Calculations on AcBiO2Se (Amm2) with r2SCAN meta-GGA yield a maximum piezoelectric coupling k² of a plate's thickness-extension mode of 19.8 %, a max. longitudinal piezoelectric d coefficient of 24.3 pC/N, a highest longitudinal piezoelectric stress constant of 2.20 C m⁻², a peak longitudinal piezo voltage constant g of 84.7 mV m/N, a hydrostatic piezoelectric coefficient dh of 37.7 pC/N and a maximum shear-mode piezoelectric charge constant among all cuts of 31.2 pC/N. With r2SCAN meta-GGA, we obtain for BaMg2S3 (Cc) a maximum piezoelectric coupling k² of a plate's thickness-extension mode of 2.6 %, a maximum longitudinal piezoelectric coefficient d33 of 32.6 pC/N, a maximum e33 over all orientations of 0.48 C m⁻², a peak longitudinal piezo voltage constant g of 330.8 mV m/N, a hydrostatic piezoelectric coefficient dh of 7.5 pC/N and a maximum shear-mode piezoelectric charge constant among all cuts of 46.4 pC/N. With r2SCAN meta-GGA, we obtain for SrMgSbH (P3m1) a maximum piezoelectric coupling k² of a plate's thickness-extension mode of 20.5 %, a max. longitudinal piezoelectric d coefficient of 39.1 pC/N, a highest longitudinal piezoelectric stress constant of 1.12 C m⁻², a highest e31,f of a substrate-clamped film of 0.72 C m⁻², a peak longitudinal piezo voltage constant g of 215.8 mV m/N and a maximum piezoelectric energy-harvesting FOM (e31,f)²/(ε_0ε_r) of 3.3 GPa. With r2SCAN meta-GGA, we obtain for Ca4BiSbO (I4mm) a maximum piezoelectric coupling k² of a plate's thickness-extension mode of 17.5 %, a max. longitudinal piezoelectric d coefficient of 30.3 pC/N, a highest longitudinal piezoelectric stress constant of 1.62 C m⁻², a peak longitudinal piezo voltage constant g of 125.1 mV m/N, a hydrostatic piezoelectric coefficient dh of 18.0 pC/N and a maximum shear-mode piezoelectric charge constant among all cuts of 28.1 pC/N. With r2SCAN meta-GGA, we obtain for CaMg2GaN3 (R3m) a maximum piezoelectric coupling k² of a plate's thickness-extension mode of 2.7 %, a max. longitudinal piezoelectric d coefficient of 6.1 pC/N, a highest longitudinal piezoelectric stress constant of 1.03 C m⁻², a peak longitudinal piezo voltage constant g of 45.5 mV m/N, a hydrostatic piezoelectric coefficient dh of 0.8 pC/N and a maximum shear-mode piezoelectric charge constant among all cuts of 11.3 pC/N. Calculations on Ba3Ti2O7 (Fmm2) with r2SCAN meta-GGA yield a maximum piezoelectric coupling k² of a plate's thickness-extension mode of 33.1 %, a max. longitudinal piezoelectric d coefficient of 62.6 pC/N, a maximum e33 over all orientations of 4.78 C m⁻², a peak longitudinal piezo voltage constant g of 93.7 mV m/N, a hydrostatic piezoelectric coefficient dh of 25.7 pC/N and a maximum shear-mode piezoelectric charge constant among all cuts of 134.7 pC/N. With r2SCAN meta-GGA, we obtain for beta-AgI (P63mc) a maximum piezoelectric coupling k² of a plate's thickness-extension mode of 2.4 %, a max. longitudinal piezoelectric d coefficient of 16.5 pC/N, a highest longitudinal piezoelectric stress constant of 0.24 C m⁻², a peak longitudinal piezo voltage constant g of 256.0 mV m/N, a hydrostatic piezoelectric coefficient dh of 0.9 pC/N and a maximum shear-mode piezoelectric charge constant among all cuts of 27.9 pC/N.